Simulation summary

YCuPbS3 [Pnma, orthorhombic], Sb_Pb, 1 in 8 by vdW-DF-cx (remark: doubtful: it includes the strain energy of another functional's geometry) => ΔE_sub 2.08 eV